Simulation summary

| Compound | Symmetry | Case | Method | Result |
|---|---|---|---|---|
| W₂CoB₂ (tungsten cobalt boride) | Immm | (112) slab, top layer B, then W | r2SCAN | outward displacement of the outermost B atoms relative to the slab centre -0.06 Å |
| Ca2Cu2Al3 | C2/m | (010) surface, ending in Ca2Cu2Al3 over Ca2Cu2Al3 | r2SCAN | outward displacement of the outermost Ca atoms relative to the slab centre 0.23 Å; outward displacement of the outermost Cu atoms relative to the slab centre -0.14 Å; outward displacement of the outermost Al atoms relative to the slab centre -0.03 Å |
| ScGe₃ (scandium germanide) | Cmcm | (010) slab, top layer 2 Ge, then Sc | r2SCAN | outward displacement of the outermost Ge atoms relative to the slab centre 0.01 Å |
| Mg₂Ir₅GeB₂ | P4/mbm | (110) slab, top layer a half-occupied layer of Ge, then MgIr₂ | r2SCAN | outward displacement of the outermost Ge atoms relative to the slab centre -0.16 Å |
| Sr4AlRuO8 | Cmmm | (010) surface, ending in 2 O over 2 Sr | r2SCAN | outward displacement of the outermost O atoms relative to the slab centre -0.01 Å |
| Ba₁₉In₉N₉ (barium indium nitride) | C2/m | (111̄) slab, top layer Ba, then BaIn, Ba and In | r²SCAN+rVV10 | outward displacement of the outermost Ba atoms relative to the slab centre 0.02 Å |
| InAlP₂ (indium aluminum phosphide) | P4̄m2 | (001) slab, top layer a half-occupied layer of In, then P | r2SCAN | outward displacement of the outermost In atoms relative to the slab centre -1.10 Å |
| SrAg₂SiSe₂S₂ | C2 | (101̄) slab, top layer Se, then S | r2SCAN | outward displacement of the outermost Se atoms relative to the slab centre 0.11 Å |